DFT results

Formula & Space group & Functional & Remark & Result \\
\hline
omega-Zr & P6/mmm & r2SCAN meta-GGA & - & negative of the reaction energy for H2 uptake 1.95 eV per molecule; gravimetric H2 uptake in the first step 1.10 % \\
Zr6ZnSn & Fm-3m & r2SCAN meta-GGA & the crystal is unstable & negative of the reaction energy for H2 uptake 1.98 eV per molecule \\